DFT results

compound; theory; active dopant at the surface [10¹⁹ cm⁻³]
40-nm-thick silicon with 4×10²⁰ P atoms/cm³ on a wafer with 2×10¹⁸ B atoms/cm³ following heat treatment at 1200 °C for 0.001 s; r²SCAN solubility by mass action in a pair-diffusion simulation; 27.6